Formula, Space group, Case, Method, Remark, Result
RhAgCu, No. 156, -, RPBE, -, average DOS within approximately ±0.2 eV of the Fermi level 0.859 states/eV per atom
PbCaRu2O6, No. 121, -, PBE, -, average DOS within approximately ±0.2 eV of the Fermi level 0.570 states/eV per atom; DOS spin polarization near E_F -38.98 %; largest single-site spin moment (m_max) 1.185 μB
Pt, Fm-3m, -, PW91, -, average DOS within approximately ±0.2 eV of the Fermi level 1.915 states/eV per atom; mean Fermi velocity ⟨v_F⟩ 4.012 10⁵ m/s
MnP-type CrP, Pnma, "-4.5% biaxial strain in the (100) plane, other dimensions held", PBE, -, "average DOS within approximately ±0.2 eV of the Fermi level 0.685 states/eV per atom; strain energy per atom 80.29 meV/atom; average in-plane normal stress (+ tensile, − compressive) -26.43 GPa"
Mo2NbN3, No. 174, "+1.5% uniaxial strain along [0001], other dimensions held", PBEsol, -, average DOS within approximately ±0.2 eV of the Fermi level 0.792 states/eV per atom; strain energy per atom 3.970 meV/atom; uniaxial stress (tension positive) 8.206 GPa
Cr2CN, No. 187, -, RPBE, -, average DOS within approximately ±0.2 eV of the Fermi level 0.481 states/eV per atom
VOS, No. 31, -, PBEsol, -, average DOS within approximately ±0.2 eV of the Fermi level 0.553 states/eV per atom; DOS spin polarization near E_F 20.04 %; largest single-site spin moment (m_max) 0.713 μB
rock-salt EuS, -, -, PBE, doubtful, average DOS within approximately ±0.2 eV of the Fermi level 0.726 states/eV per atom; DOS spin polarization near E_F 82.94 %
AuAlSe2, No. 156, -, PBE, -, average DOS within approximately ±0.2 eV of the Fermi level 0.159 states/eV per atom
B1-MoN, No. 225, -, PW91, -, average DOS within approximately ±0.2 eV of the Fermi level 0.871 states/eV per atom; mean Fermi velocity ⟨v_F⟩ 5.817 10⁵ m/s
ReWS2Se2, No. 156, at 6 GPa, PBE+D3(BJ), -, average DOS within approximately ±0.2 eV of the Fermi level 0.410 states/eV per atom
ZrHf2TiSi4, No. 25, -, PBE, "doubtful: the k-mesh, or the interpolation on it, may be too coarse", average DOS within approximately ±0.2 eV of the Fermi level 0.443 states/eV per atom
Fe2PtCo, No. 139, on the lattice of Fe2PtPd, PBEsol, -, average DOS within approximately ±0.2 eV of the Fermi level 1.048 states/eV per atom; mean Fermi velocity ⟨v_F⟩ 3.104 10⁵ m/s; DOS spin polarization near E_F -67.54 %; largest single-site spin moment (m_max) 2.801 μB
SnSSe, -, "2D sheet, on the lattice of WSSe", LDA, -, average DOS within approximately ±0.2 eV of the Fermi level 0.607 states/eV per atom
cubic Laves phase CaPt2, -, -, SCAN, -, average DOS within approximately ±0.2 eV of the Fermi level 0.672 states/eV per atom
Fe2PI, No. 187, -, revPBE, -, average DOS within approximately ±0.2 eV of the Fermi level 1.068 states/eV per atom; mean Fermi velocity ⟨v_F⟩ 2.322 10⁵ m/s; DOS spin polarization near E_F -35.41 %; largest single-site spin moment (m_max) 2.090 μB